First-principles data

[HSE06 ΔSCF on r2SCAN+rVV10 geometries] hydroxylated monoclinic HfO2(-111), with 2.3 terminal OH and 2.3 bridging OH per nm², surface Hf atom (bonded to 6 O, and to N of the adsorbate; 1.8 Å below the adsorbate-free surface's top heavy atom; one of 2 alike) beside the adsorbed product of the step O-H* + Sb(NMe2)3 → O-Sb(NMe2)2* + HNMe2, coverage 0.76 per nm² (remark: its lab check passed, but had no case like this; the product may have lower forms; less sure, as electrons probably drifted into a level that the hole pulls down; less sure for a transition metal in a compound): Hf 4f7/2 BE shift from the substrate signal = 0.02 eV